1. Au3Cd2AsO6 (C2/m), same cell size and shape as Ag3Cd2AsO6: DFT-r2SCAN electronic density of states near the Fermi level (within about 0.4 eV) 0.153 states/eV per atom
2. Cu7In (Fm-3m): DFT-PBEsol (remark: without LO-TO splitting) highest phonon wavenumber at q = 0 (without LO–TO splitting) 264 cm⁻¹
3. CaLaGaSn (Amm2): DFT-HSE06 calculated VBM–CBM gap 0.0 eV
4. V3B4 (Immm), +3% uniaxial strain along [001], other dimensions held: MACE-MPA-0 (machine-learned potential) E(ε) − E(0) 16.29 meV atom⁻¹, applied uniaxial stress (σ > 0 for tension) 19.49 GPa
5. CO2 (Pnma), under 2 GPa: DD-RSH-CAM calculated Eg^dir 12.31 eV
6. RhCu7 (Fm-3m), +1% biaxial strain in the (001) plane: DFT-PBEsol electronic density of states near the Fermi level (within about 0.2 eV) 0.455 states/eV per atom, E(ε) − E(0) 0.896 meV atom⁻¹, mean biaxial stress (tension positive) 1.331 GPa
7. D019 WCo3 (P63/mmc), -1.2% biaxial strain in the (0001) plane: HSEsol calculated VBM–CBM gap 0.0 eV
8. Cu7Cd (Fm-3m), on the lattice of Cu7In: DFT-r2SCAN electronic density of states near the Fermi level (within about 0.2 eV) 0.302 states/eV per atom